First-principles data

We ran HSE06 on a Cr substitutional on La in hexagonal lanthanum sesquioxide (P3̄m1) (charge +1, spin 1, about C3v symmetry, nucleus: O with 1 Cr at 1.82 Å and 3 La at 2.40 to 2.41 Å, 1.82 Å from the atom with the most spin) and found that its isotropic hyperfine parameter a for ¹⁷O is -0.24 MHz, its ¹⁷O anisotropic HFCC A_aniso (A∥ = A_iso + 2A_aniso) is 4.82 MHz, its ¹⁷O quadrupolar coupling constant CQ is -4.08 MHz, its ηQ is 0.00, its spin density integrated over the atom's Voronoi cell is 0.048 electrons and its p-orbital spin population in the atom's PAW sphere is 0.030 electrons.
When the gas-phase insertion TaBr5 + GeH2 → Ta(GeH2Br)Br4 is calculated with PBE0-D3(BJ)//ωB97X-D3(BJ) (remark: the same calculation in ωB97M-V missed its lab check on transition metals' reaction enthalpies; the bond is only partly broken in the product), the enthalpy change of the reaction at 298 K is -174.3 kJ/mol.
We ran HSE06 on r2SCAN+rVV10 geometries on O-deficient, Gd-doped monoclinic HfO₂ (P21/c), 6.25% of cation sites holding Gd and 1.56% of O sites empty for charge neutrality (εxx = εyy = -1% referred to the polar phase's (001) plane, this phase's own lowest-energy orientation, one SQS realization, Hf₃₀Gd₂O₆₃) (remark: not checked against measurements) and found that its energy referenced to the polar Pca21 film is -38.2 meV per formula unit.
When a hydroxyl's O at an O vacancy holding two H (charge +2) in a-Ga-Zn-O (cation ratio Ga:Zn = 5:1) is calculated with r2SCAN (remark: such values missed their lab check; a learned potential made the glass), the mean abs(C_Q) of ¹⁷O over 8 sites is 6.20 MHz, the 8-site minimum of the magnitude of C_Q = eQV_zz/h for O-17 is 3.37 MHz, the greatest magnitude of C_Q = e²qQ/h for ¹⁷O among 8 sites is 8.14 MHz and the SD (1σ) of abs(C_Q) for ¹⁷O over 8 sites is 1.42 MHz.
When a pair made of a C substitutional on O and a Ti substitutional on Hf in ordered Hf₀.₅Zr₀.₅O₂ (Pc) (polar o-phase, (001) planes stacked Hf/Zr/Hf/Zr, q = -1, spin state S = 1/2, O site with a first shell of 2 Hf + 1 Zr at d_avg = 2.11 Å, local symmetry ~C1) is calculated with PBEsol on HSE06 geometries (remark: this charge is never the stable one), the summed spin population Σρ(C) is 0.60 electrons, the summed spin population Σρ(Hf) is 0.01 electrons, the summed spin population Σρ(O) is 0.24 electrons, the summed spin population Σρ(Ti) is 0.12 electrons and the summed spin population Σρ(Zr) is 0.03 electrons.
We ran harmonic transition-state theory on RPBE//rev-vdW-DF2 on the reaction IrCl(CO)3* → IrCl(CO)2* + CO* on Si-terminated IrSi(011) (axes b < a < c) precovered with 3.8 N(CH3)2 per nm² (slab cell with a surface area of 1.57 nm²) (remark: it may split as it lands; the saddle has no imaginary mode on a rigid slab; may be too fast, as any rise to the separated fragments isn't counted; the reactant is unbound in this method, so this means little) and found that its log10 of the forward rate coefficient in s⁻¹ at 200 °C is 12.3, its log10 of the forward rate coefficient in s⁻¹ at 300 °C is 12.3 and its log10 of the forward rate coefficient in s⁻¹ at 400 °C is 12.3.
We ran HSE06 on r2SCAN+rVV10 geometries on Sr/Mo co-doped tetragonal ZrO₂ (P42/nmc) with 6.25% Sr and 6.25% Mo on the cation sites (fully relaxed, single Zr₂₈Sr₂Mo₂O₆₄ SQS) (remark: not checked against measurements) and found that its HOMO energy relative to the polar Pca2_1 phase, anion-aligned is -0.09 eV and its ΔEC relative to the polar Pca21 phase (aligned at the anions) is 0.20 eV.
We ran RPBE//rev-vdW-DF2 on the reaction Co(Me-amd)2(g) → Co(s) + C2H4(g) + C2H2(g) + 4 HCN(g) + 4 H2(g) (Me-amd: N,N'-dimethylacetamidinate) (remark: this method missed its lab check, putting depositions too far uphill) and found that its reaction energy from total electronic energies is 7.52 eV, its ΔG at 200 °C with each gas at 1 bar is 0.22 eV, its ΔG at 300 °C with each gas at 1 bar is -1.03 eV and its ΔG at 400 °C with each gas at 1 bar is -2.29 eV.
When a pair made of a substitutional N atom and a substitutional Te atom in diamond cubic elemental silicon (minimum-energy configuration at every charge state) is calculated with DD-r2SCAN, the relaxation volume for q = +1, EF at the VBM is -9.2 Å^3, the charge-state +1 relaxation volume, Fermi level pinned to the conduction band edge is -11.9 Å^3, the linear strain dependence of the formation energy under in-plane biaxial tension on (001), defect charge +1, Fermi level pinned at the valence band edge is 72 meV/%, the dE_f/dε for uniaxial stress ∥ [110] (ε > 0 in tension, q = +1, EF = E_VBM, min. over orientations) is -46 meV/% and the upper limit over orientations of the formation energy vs. tensile strain slope, uniaxial stress along [110], charge +1, Fermi energy at the valence band edge is 113 meV/%.
We ran harmonic transition-state theory on r2SCAN+rVV10//rev-vdW-DF2 on the reaction CH3Cl* → CH3* + Cl* on Al/Cu-terminated θ-CuAl2(101) (remark: the same calculation in rev-vdW-DF2 missed its lab check on barriers) and found that its log10 of the forward rate coefficient in s⁻¹ at 200 °C is 6.5, its log10 of the forward rate coefficient in s⁻¹ at 300 °C is 7.4, its log10 of the forward rate coefficient in s⁻¹ at 400 °C is 8.1, its log10(k_rev/s⁻¹) at 300 °C, per site at unit coverages is -11.6 and its log10 of the reactive sticking probability at 300 °C is -4.7.
When one Cs atom on free-standing graphene with a divacancy whose 4 rim atoms are replaced by N and O in turn (where it lands) is calculated with r2SCAN+rVV10 (remark: this method missed its lab check), the distance from the sheet's mid-plane is 2.29 angstrom.
We ran rev-vdW-DF2 on the surface step Al(N(CH₃)₂)3(a) → Al(N(CH₃)₂)2(a) + N(CH₃)₂(a) over the Al-terminated (101̄1) surface of Ni₂Al₃ and found that its Al–N distance in the transition state, breaking bond is 2.92 angstrom, its magnitude of the imaginary frequency at the transition state in the rigid-slab approximation is 90 1/cm, its q_ads(TS), net Bader charge is -1.18 e and its zero-point energy contribution to the forward activation barrier is -0.06 eV.
When a Mn substitutional on B in zinc-blende boron monophosphide is calculated with HSE06 (remark: less sure for a partly filled d or f shell; this method missed its lab check), the (0/+) level relative to the valence band maximum is 0.27 eV, the (0/+) level's depth below the conduction band minimum is 1.69 eV, the (-/0) level relative to the valence band maximum is 1.61 eV and the (-/0) level's depth below the conduction band minimum is 0.35 eV.
We ran HSE06 on a pair made of a substitutional Mg atom and a substitutional Si atom in carbon (C) (Fd3̄m) (charge +1, spin 1/2, about Cs symmetry, nucleus: C with 4 C at 1.48 to 1.57 Å, 1.48 Å from the atom with the most spin, mean of 2 alike) (remark: probably depends on the cell's size) and found that its smallest-magnitude principal component of the carbon-13 HFC tensor is -3.86 MHz, its principal ¹³C hyperfine coupling constant of intermediate magnitude is -12.2 MHz, its largest-magnitude principal component of the carbon-13 HFC tensor is -13.0 MHz and its core spin-polarisation contribution to the ¹³C Fermi contact term is -1.79 MHz.
We ran ωB97M-V/SMD//B3LYP-D4 on the first transition state in the aqueous cleavage of the Zr-O bond of Zr(OH)3-OZr(OH)3 (a cluster model of ZrO2) by acetic acid (3 further explicit waters, etchant at 1 mol/L, a path on which the metal first binds the new group; at this point: Zr-O forms and H transfer) and found that its Wiberg bond order (WBO) of the zirconium–oxygen bond to the leaving group is 0.45, its intrinsic atomic orbital partial charge on the central zirconium atom is 1.79 e, its IAO partial charge of the leaving oxygen atom is -0.82 e and its Wiberg bond index of the forming Zr–O bond is 0.04.
When a Zn atom (bonded to 4 O at 1.93 to 2.00 Å) in amorphous In-Zn oxide (In:Zn = 1:1) (defect-free, quenched sample 6) is calculated with HSE06 on r2SCAN geometries (remark: such values missed their lab check; a learned potential made the glass), the ⁶⁷Zn quadrupole coupling C_Q (eQV_zz/h) is 21.1 MHz.
We ran HSE06 on r2SCAN geometries on selenium-doped In₂O₃ (Ia-3) containing 9.5×10²⁰ cm⁻³ of substitutional Se_O (2.08% of that sublattice) (neutral dopants in a periodic supercell, undoped r2SCAN lattice parameters, without SOC) (remark: not checked against measurements) and found that its calculated centroid of the lowest in-gap impurity band above the VBM is 0.47 eV, its calculated E_min(IB) − E_VBM for the lowest in-gap impurity band is 0.35 eV, its calculated E_top − E_VBM of the lowest in-gap impurity band is 0.62 eV, its occupation of the lowest dopant-induced band in the gap is 100 %, its share on Se of the lowest impurity band in the gap is 29 % and its share on Se's neighbours of the lowest impurity band in the gap is 10 %.
When the dissociation step *Ir(CH₂CHCH₂)₃ → *Ir(CH₂CHCH₂)₂ + *CH₂CHCH₂ on O/Ir(211) with 7.7 O atoms per nm² already on the surface (slab cell with a surface area of 1.82 nm²) is calculated with rev-vdW-DF2 (remark: this method missed its lab check on clean surfaces' barriers), the forward barrier Ea,fwd, referenced to the adsorbed reactant is 0.79 eV and the Ea,app (from the gas-phase reactant) is -1.36 eV.
When a gain peak (mostly the scissor of CH2 bonded to C and O) in the infrared difference spectrum (after less before, reacting groups only, field normal to the surface, 20 cm-1 line width) of the step O-H* + Hf(OEt)4 → O-Hf(OEt)3* + EtOH on alpha-cristobalite SiO₂ (101) surface carrying 4.9 × 10¹⁴ single silanols/cm² (1.6 nm² per periodic cell) is calculated with r2SCAN+rVV10 (remark: such values missed their lab check in r2SCAN+rVV10; the product may have lower forms), the harmonic vibrational frequency is 1503 1/cm.
When an O atom (bonded to 2 Ga and 1 Zn at 1.82 to 1.94 Å) (the higher in coupling of 2 such) in a-Ga-Zn-O (cation ratio Ga:Zn = 1:1) (pristine structure from quench run 7) is calculated with HSE06 on r2SCAN geometries (remark: such values missed their lab check; a learned potential made the glass), the ¹⁷O quadrupole coupling constant (C_Q) is 5.94 MHz.
We ran harmonic transition-state theory on RPBE//rev-vdW-DF2 on the reaction Ru(CH3)Cp(CO)2* → Ru(CH3)Cp(CO)* + CO* on Ru(0001) precovered with 6.3 CH3 per nm² (slab cell with a surface area of 1.59 nm²) (remark: the layer rearranges into a higher form than its reference, and a lower one may exist; the search may have missed a lower arrangement of the layer; may be too fast, as any rise to the separated fragments isn't counted; the reactant is unbound in this method, so this means little) and found that its log10 of the forward rate coefficient in s⁻¹ at 200 °C is 10.2, its log10 of the forward rate coefficient in s⁻¹ at 300 °C is 10.6 and its log10 of the forward rate coefficient in s⁻¹ at 400 °C is 10.9.
We ran r2SCAN on r2SCAN+rVV10 geometries on the reaction La-O + CH3OH → La-OCH3 + H-O of one molecule with one La-O bond in amorphous La₂Si₂O₇ network (at the bond giving the lowest saddle point located) (remark: barely checked against measurements; a learned potential made the glass; probably about 0.2 eV too low, to judge by coupled cluster on molecules; the search is unsure in glasses with a metal; the molecule may have easier ways to react) and found that its E_act with respect to the molecule's most favorable state next to the bond is 0.43 eV.
We ran PW6B95-D3(BJ)//ωB97X-D3(BJ) on the reactant complex of the gas-phase abstraction Co(Me-amd)2 + H → Co(CH3NC(CH3)NCH2)(Me-amd) + H2 (triplet; Me-amd: N,N'-dimethylacetamidinate) (remark: not checked against measurements) and found that its H_rel (298 K, separated reactants as zero) is -99.6 kJ/mol.
When a Ga dangling bond (backed by two As and one O) near the interface of Al2O3 on cation-terminated In0.5Ga0.5As(001) (0.5 Å into the In0.5Ga0.5As from interface 1, the upper cation-terminated (001) face of In0.5Ga0.5As against Al2O3, total charge 0, reaction: among the atoms of Ga• + HCl, a step that breaks As-In, In-O, O-Al and Cl-H and forms In-O, In-Cl, Ga-H and Al-O) is calculated with HSE06 (remark: one path at one site in one model; the reactants have a lower arrangement; not checked against measurements), the initial-state energy on the reaction path, measured from the bare neutral dangling bond and isolated HCl is 0.24 eV.
We ran HSE06-D3(BJ)//r2SCAN+rVV10 on a neutral Bi atom on Ge's site in clean Ge(111)-2x2, adatom model (in-plane supercell area 1.66 nm²) (remark: r2SCAN+rVV10 missed its lab check) and found that its segregation energy from the sixth atomic layer to an adatom site, negative if favourable is -1.48 eV, its ΔE_seg from atomic layer 6 to an adatom-capped site of atomic layer 1 (top layer = 1), negative if favourable is -1.13 eV, its ΔE_seg from atomic layer 6 to a threefold site of atomic layer 1 (top layer = 1), negative if favourable is -1.38 eV, its ΔE_seg(L6→L2), negative for favourable segregation is -0.72 eV and its 6th-to-3rd-layer segregation energy, negative when segregation is favoured is -0.40 eV.
We ran DD-PBE0 on HSE06 geometries on a pair made of an Y substitutional on Hf and H at an interstitial site in monoclinic hafnium(IV) oxide (charge +1, spin 1/2, about C1 symmetry, nucleus: Y with 7 O at 2.16 to 2.39 Å, part of the defect, 2.39 Å from the atom with the most spin) and found that its spin density integrated over the atom's Voronoi cell is -0.004 electrons.
When the reaction B-N + HBr → B-Br + H-N of one molecule with one B-N bond in amorphous Si₂₈B₂₄N₅₄C₈H₁₀ cell representing SiBCN with 8 at.% H (search over bonds of this kind, lowest result) is calculated with r2SCAN+rVV10 (remark: this method missed its lab check on reaction energies; the glass is a bond-switching model; this glass's gap and easiest reactions may be those of defects; the attacked bond doesn't fully break), the reaction energy ΔE referenced to the isolated molecule and the bare glass, negative if favorable is -1.95 eV.
We ran LAK on r2SCAN geometries on an O atom (bonded to 4 Zn; 2.71 Å from the defect) at interstitial H (charge -1; as H on metal; nearest metals Zn at 1.6 Å, Zn at 1.8 Å, Zn at 3.1 Å, Zn at 3.2 Å and Ga at 3.3 Å) in amorphous Ga-Zn oxide (Ga:Zn = 1:5) (remark: such values missed their lab check; a learned potential made the glass; usually not the lowest form at this charge) and found that its ¹⁷O quadrupole coupling constant (C_Q) is -1.78 MHz.
When the reactant complex of the gas-phase protolysis MoOF4 + (CH3)2NNH2 → MoO(CH3N(CH3)NH)F3 + HF (singlet) is calculated with PBE0-D3(BJ)//ωB97X-D3(BJ) (remark: not checked against measurements), the H_rel (298 K, separated reactants as zero) is -89.1 kJ/mol.
When solid Fe(C10H16NO2)(hmds) (C10H16NO2 has SMILES CC([O-])=CC(C)=NCC1CCCO1) (molecular crystal, space group P21/c, 4 formula units per primitive cell) is calculated with rev-vdW-DF2, the density is 1.258 g/cc and the unique-axis lattice constant is 9.357 angstrom.
When dissolved Hf in TiB2 (P6/mmm) (rich limits set by the pure elements or spontaneous vacancies, ignoring other compounds) is calculated with r2SCAN (remark: this method missed its lab check; may not be converged with the cell's size; this route is in doubt), the equilibrium activation energy for diffusion by the Ti vacancy mechanism, relative to its most stable site (Ti-rich limit) is 11.80 eV and the equilibrium activation energy Q for diffusion via Ti vacancies in the B-rich limit, measured from its lowest-energy site is 8.43 eV.
When surface dissociation of Al(C₂H₅)(acac)* into Al(C₂H₅)* and acac* on Al-terminated NiAl(100) (acac: acetylacetonate) is calculated with rev-vdW-DF2 (remark: this method puts whole depositions too far uphill), the reaction energy E_rxn, non-interacting separate adsorbates is 0.06 eV.